Ta2Ir6B (space group Fm-3m) was studied in DFT-PBE, where its mass density equals 19.58 g/cm3, its decomposition energy ΔEd (compound minus competing phases) equals 88 meV/atom, its cohesive energy of the solid equals 7.93 eV atom⁻¹ and its DOS at the Fermi level equals 0.48 per eV per atom. Within DFT (r2SCAN), La-326 (space group I4/mmm) is found to have a mass density of 6.90 g/cm3, a decomposition energy ΔEd (compound minus competing phases) of 53 meV/atom, a cohesive energy of the solid of 6.25 eV atom⁻¹ and a DOS at the Fermi level of 0.17 per eV per atom. rubidium lead trifluoride (space group R3c) was studied in DFT (r2SCAN), where its mass density equals 5.66 g/cm3, its decomposition energy ΔEd (compound minus competing phases) equals 15 meV/atom and its cohesive energy of the solid equals 3.93 eV atom⁻¹. Within DFT (r2SCAN), Pt2SnSi (space group P2_1/m) is found to have a mass density of 12.59 g/cm3, a decomposition energy ΔEd (compound minus competing phases) of 50 meV/atom, a cohesive energy of the solid of 5.42 eV atom⁻¹ and a DOS at the Fermi level of 0.34 per eV per atom. Sr2SiO3(CO3) (space group P2_1) was studied in DFT (r2SCAN), where its mass density equals 3.72 g/cm3, its decomposition energy ΔEd (compound minus competing phases) equals 68 meV/atom and its cohesive energy of the solid equals 6.09 eV atom⁻¹. NaBaBi (space group P-62m) was studied in r²SCAN+rVV10, where its mass density equals 5.61 g/cm3, its decomposition energy ΔEd (compound minus competing phases) equals -80 meV/atom and its cohesive energy of the solid equals 2.94 eV atom⁻¹. Within r²SCAN+rVV10, LiSr2AuP2 (space group P-6m2) is found to have a mass density of 5.40 g/cm3, a decomposition energy ΔEd (compound minus competing phases) of 55 meV/atom, a cohesive energy of the solid of 3.79 eV atom⁻¹ and a DOS at the Fermi level of 0.15 per eV per atom. Hf2Zr3Sn2Sb2 (space group Cmcm) was studied in r²SCAN+rVV10, where its mass density equals 9.41 g/cm3, its cohesive energy of the solid equals 5.56 eV atom⁻¹ and its DOS at the Fermi level equals 0.341 per eV per atom.